crystal & space group & method & result \\
\hline
BiLaS & P4/nmm & PBEsol + spin-orbit coupling & plasma energy ħω_p along a 5.0 eV; c-axis plasma frequency 1.2 eV \\
GaNb₄C₃ & P6₃/mmc & DFT (r2SCAN) & Drude plasma energy 3.5 eV; square root of the mean-square Fermi velocity 0.46 ×10⁶ m/s; spin-summed Fermi-level DOS 0.28 per eV per atom; EPC constant λ 0.41; transport electron-phonon coupling constant 0.43; phonon energy at which the cumulative transport electron-phonon coupling reaches half its total 25 meV \\
ScIr2In & P4/mmm & PBEsol + spin-orbit coupling & Drude plasma energy 2.9 eV; square root of the mean-square Fermi velocity 0.53 ×10⁶ m/s; spin-summed Fermi-level DOS 0.19 per eV per atom; EPC constant λ 0.10; transport electron-phonon coupling constant 0.10; phonon energy at which the cumulative transport electron-phonon coupling reaches half its total 13 meV \\
Ni₂LaAsN & Cmcm & DFT (r2SCAN) & Drude plasma energy 3.2 eV; square root of the mean-square Fermi velocity 0.28 ×10⁶ m/s; spin-summed Fermi-level DOS 0.72 per eV per atom; EPC constant λ 0.33; transport electron-phonon coupling constant 0.35; phonon energy at which the cumulative transport electron-phonon coupling reaches half its total 20 meV \\
NiNbB & Cmcm & DFT (r2SCAN) & Drude plasma energy 3.4 eV; square root of the mean-square Fermi velocity 0.35 ×10⁶ m/s; electron–phonon coupling-weighted log-average phonon energy ħω_log 21 meV; α²F(ω)/ω-weighted RMS phonon energy 29 meV; electron-phonon coupling constant λ times mean square phonon energy 250 meV²; energy below which phonons contribute 50% of the EPC constant λ 21 meV \\
NbTiC₂ & P4/mmm & DFT (r2SCAN) & Drude plasma energy 6.1 eV; square root of the mean-square Fermi velocity 0.71 ×10⁶ m/s; spin-summed Fermi-level DOS 0.30 per eV per atom; EPC constant λ 0.57; transport electron-phonon coupling constant 0.72; phonon energy at which the cumulative transport electron-phonon coupling reaches half its total 30 meV \\
Al₃CuLa & I4mm & DFT (r2SCAN) & plasma energy ħω_p along a 4.6 eV; c-axis plasma frequency 3.8 eV \\
LaRhIn5 & P4/mmm & DFT (r2SCAN) & plasma energy ħω_p along a 5.0 eV; c-axis plasma frequency 4.0 eV \\
Al₄Ga₂AgLa & P4/mmm & DFT (r2SCAN) & Drude plasma energy 3.8 eV; square root of the mean-square Fermi velocity 0.64 ×10⁶ m/s; spin-summed Fermi-level DOS 0.27 per eV per atom; EPC constant λ 0.38; transport electron-phonon coupling constant 0.38; phonon energy at which the cumulative transport electron-phonon coupling reaches half its total 12 meV \\
Pd₂MgCa₂ & Immm & DFT (r2SCAN) & Drude plasma energy 5.1 eV; square root of the mean-square Fermi velocity 0.74 ×10⁶ m/s; electron–phonon coupling-weighted log-average phonon energy ħω_log 14 meV; α²F(ω)/ω-weighted RMS phonon energy 18 meV; electron-phonon coupling constant λ times mean square phonon energy 54 meV²; energy below which phonons contribute 50% of the EPC constant λ 14 meV \\
ScTe₂ & Immm & DFT (r2SCAN) & plasma energy ħω_p along a 2.4 eV; plasma frequency along the b axis 6.4 eV; c-axis plasma frequency 0.96 eV \\
AuBaGe₃ & I4mm & PBEsol + spin-orbit coupling & Drude plasma energy 4.8 eV; square root of the mean-square Fermi velocity 0.88 ×10⁶ m/s; electron–phonon coupling-weighted log-average phonon energy ħω_log 13 meV; α²F(ω)/ω-weighted RMS phonon energy 16 meV; electron-phonon coupling constant λ times mean square phonon energy 89 meV²; energy below which phonons contribute 50% of the EPC constant λ 13 meV \\